| Crystal | Symmetry | Functional | Result |
|---|---|---|---|
| C13H16N4OS | P-1 | r2SCAN+rVV10 | ΔE_hull 213 meV/atom; cohesive energy 4.73 eV atom⁻¹; crystallographic density D_x 1.42 g cm⁻³ |
| Ta5NbMo6 | Immm | r²SCAN | DOS at E_F 0.58 per eV per atom |